DFT results

compound; space group; system; method; remark; result
ilmenite nickel titanate; R-3; Sc incorporated on the Ti sublattice (Sc_Ti), 1 of 8 replaced; MS1; "not the ground state; doubtful: it includes the strain energy of another functional's geometry"; substitution energy E_sub 0.99 eV
cubic H6 K2 Mn1(110); Fm-3m; 8.6 Å thick film; hybrid DFT (HSE06); -; surface energy 0.20 J/m2
tetragonal Ag1 Au1 Pd6; P4/mmm; Ni incorporated on the Pd sublattice (Ni_Pd) (next to 4 Ag and 8 Pd), 1 of 24 replaced; DFT (r2SCAN); -; substitution energy E_sub 0.30 eV
monoclinic Li1 O6 Ru1 Sr2; P21/c; -; DFT (r2SCAN); -; "near-Fermi-level density of states (DOS, window half-width ≈ 0.4 eV) 0.338 states/eV per atom; spin polarisation of the electronic states near the Fermi level 74.51 %; highest spin magnetic moment among all atomic sites 0.617 μ_B"